With r2SCAN+rVV10, we obtain for a surface F atom (bonded to 2 Zn; 0.6 Å below the surface's top heavy atom; one of 4 alike) of fluorinated wurtzite ZnO(10-10), with 11.9 F per nm² (remark: the surface is metastable, as it has a lower form) a shortest F-Zn bond distance of 1.92 Å and a largest bonded F–Zn distance of 1.95 Å.